Computed values

In3GaSbAs3 in #38, +3.6% equibiaxial strain in (100) by AM05 -> volume per atom 30.0 Å³/atom
stannite-type Cu2ZnGeTe4, uniaxial strain ∥ [100]: +1.5% by WC -> softest optical mode frequency at q = 0 (negative if unstable) 44.04 cm-1
FrBrCl in C2/m, at 1 GPa by MS2 -> calculated minimum vertical band gap 2.711 eV
rock-salt ZnO, uniaxial strain ∥ [001]: -0.75% by DD-RSH-CAM -> calculated energy band gap 3.70 eV [experiment: unstrained ZnO (wurtzite, P63mc): band gap = 3.2 eV]